Simulation summary

* Si0.5Ge0.5(100)-(2×1), with one H on each dimer atom, etch step (*Ge)2(*SiH)GeH + NF2(g) → (*Ge)2(*SiH)Ge• + NHF2(g) (NF2• taking H), 1.22 nm² cell: r2SCAN+rVV10 (remark: its k-points omit Γ, so the gap may be too wide; one random arrangement of the alloy) E_LUMO − E_vac of the slab (after the step, any gaseous product desorbed) -4.09 eV
* hydrogen-terminated Si(110) surface, reaction GeCl4(g) + H* → GeCl3* + HCl(g) (exchange with a surface group; the two bonds swap partners) at a surface Si atom, 1.25 nm² cell: HSE06-D3(BJ)//r2SCAN+rVV10 (remark: its k-points omit Γ, so the gap may be too wide) E_LUMO of the reacted slab vs. vacuum (any gas-phase product removed) -3.75 eV
* hydroxylated β-Ga2O3(010), with 5.8 terminal OH and 5.8 bridging OH per nm², etch step *Ga + *OH + HF(g) → *Ga-F + H2O(g) (HF turning OH into H2O), 1.37 nm² cell: HSE06-D3(BJ)//r2SCAN+rVV10 E_LUMO − E_vac of the slab (after the step, any gaseous product desorbed) -3.55 eV
* Ge(110) surface with each topmost Ge atom bonded to one H atom, etch step (*Ge)(*GeH)2GeH + H2O(g) + H2O(g) → (*Ge)(*GeH)GeH(OH) + *GeH2 + H2O(g) (H2O breaking the Ge-Ge chain bond, with a second H2O as the proton's relay), 1.36 nm² cell: r2SCAN+rVV10 (remark: its k-points omit Γ, so the gap may be too wide) E_LUMO − E_vac of the slab (after the step, any gaseous product desorbed) -3.07 eV
* β-Si3N4(0001) surface with 6.0 Cl atoms and 6.0 NH groups per nm², etch step (*N)2(*NH)SiCl + HF(g) → (*N)2(*NH)SiF + HCl(g) (HF replacing Cl), 1.50 nm² cell: HSE06-D3(BJ)//r2SCAN+rVV10 (remark: one edge is a state of the slab's back) E_LUMO − E_vac of the slab (after the step, any gaseous product desorbed) -2.09 eV
* 4H-SiC(0001):H surface, reaction NH2(g) + H* → NH3(g) (abstraction by a radical) at a surface Si atom, 0.98 nm² cell: HSE06-D3(BJ)//r2SCAN+rVV10 (remark: its k-points omit Γ, so the gap may be too wide) E_LUMO of the reacted slab vs. vacuum (any gas-phase product removed) -3.38 eV
* α-cristobalite SiO2(101) with 4.9 single silanols per nm², reaction O-SiH2(NEt2)* + H → O-SiH2(NEtCHMe)* + H2 (hydrogen abstraction by a radical; following O-H* + SiH2(NEt2)2 → O-SiH2(NEt2)* + HNEt2; the grafted Si is bonded to one O of the surface), 1.63 nm² cell: HSE06-D3(BJ)//r2SCAN+rVV10 E_LUMO of the reacted slab vs. vacuum (any gas-phase product removed) -1.22 eV
* AlN(10-10) with NH2 and H coadsorbed on all surface Al and N sites, respectively (one per site), reaction N-AlMe2* + N → N-AlMe(CH2)* + NH (hydrogen abstraction by a radical; following N-H* + AlMe3 → N-AlMe2* + CH4; the grafted Al is bonded to one N and one NH2 of the surface), 0.93 nm² cell: HSE06-D3(BJ)//r2SCAN+rVV10 E_LUMO of the reacted slab vs. vacuum (any gas-phase product removed) -2.22 eV